First-principles data

Calculations on C4H15NO12Si5 (space group P21) with r²SCAN+rVV10 yield a theoretical density of 1.96 g cm⁻³. With r²SCAN, we obtain for Fe3Ni12Cu (space group P4/mmm) a Fermi-level density of states of 0.62 per eV per atom. Calculations on SrCaAuN (strontium calcium gold nitride) (space group Cmcm) with r²SCAN yield a mean atomic volume of 21.7 Å3/atom. Calculations on CaAu2Al5 (space group Immm) with r²SCAN yield an Au 5d electron count per atom (filled states) of 9.6, a centroid of the occupied Au 5d PDOS (EF = 0) of -6.25 eV, an Al 3p electron count per atom (filled states) of 2.4 and a centroid of the occupied Al 3p PDOS (EF = 0) of -3.92 eV.